Simulation summary

When rhombohedral Au₂Sn₃S₄ [R3̄m, No. 166] is calculated with r²SCAN+rVV10, the calculated density is 6.97 g/cm^3, the energy relative to competing phases is 282 meV/atom, the cohesive energy (E_coh) is 3.49 eV atom⁻¹ and the total DOS at the Fermi energy is 0.06 per eV per atom.
When monoclinic Sr₂MgZn₂O₅ [C2/m, No. 12] is calculated with r²SCAN, the calculated density is 5.40 g/cm^3 and the cohesive energy (E_coh) is 4.66 eV atom⁻¹.
We ran r²SCAN+rVV10 on triclinic AuRuF₇ [P1̄, No. 2] and found that its calculated density is 5.72 g/cm^3, its energy relative to competing phases is 65 meV/atom and its cohesive energy (E_coh) is 3.44 eV atom⁻¹.
When triclinic SrTaSO₇ [P1̄, No. 2] is calculated with r²SCAN, the calculated density is 4.82 g/cm^3, the energy relative to competing phases is 81 meV/atom and the cohesive energy (E_coh) is 5.72 eV atom⁻¹.
We ran r²SCAN+rVV10 on monoclinic OsSe₆ [P2₁, No. 4] and found that its calculated density is 6.40 g/cm^3, its energy relative to competing phases is 62 meV/atom, its cohesive energy (E_coh) is 3.61 eV atom⁻¹ and its total DOS at the Fermi energy is 0.21 per eV per atom.
When orthorhombic Ca₃LaAlAs₄ [Pcca, No. 54] is calculated with r²SCAN, the calculated density is 4.12 g/cm^3, the energy relative to competing phases is 27 meV/atom and the cohesive energy (E_coh) is 4.17 eV atom⁻¹.
When MnFeB [P4/mbm] is calculated with r²SCAN, the calculated density is 7.04 g/cm^3, the energy relative to competing phases is 83 meV/atom, the cohesive energy (E_coh) is 4.92 eV atom⁻¹ and the total DOS at the Fermi energy is 0.49 per eV per atom.
When monoclinic LaAuRuO₄ [P2₁/m, No. 11] is calculated with r²SCAN, the calculated density is 8.07 g/cm^3, the energy relative to competing phases is 257 meV/atom, the cohesive energy (E_coh) is 5.27 eV atom⁻¹ and the total DOS at the Fermi energy is 0.17 per eV per atom.
When monoclinic CaAgTe₂ [C2, No. 5] is calculated with r²SCAN, the calculated density is 5.55 g/cm^3 and the cohesive energy (E_coh) is 3.34 eV atom⁻¹.
We ran r²SCAN+rVV10 on tetragonal ZnV₂OTe₂ [I4̄m2, No. 119] and found that its calculated density is 5.93 g/cm^3, its energy relative to competing phases is 207 meV/atom and its cohesive energy (E_coh) is 4.17 eV atom⁻¹.
We ran r²SCAN on monoclinic ZnAl₂B₂ON₄ [P2₁, No. 4] and found that its calculated density is 3.62 g/cm^3, its energy relative to competing phases is 54 meV/atom and its cohesive energy (E_coh) is 5.80 eV atom⁻¹.
When trigonal Be₁₂Sb₄O₂₁ [P31m, No. 157] is calculated with r²SCAN, the calculated density is 4.53 g/cm^3, the energy relative to competing phases is 17 meV/atom and the cohesive energy (E_coh) is 5.53 eV atom⁻¹.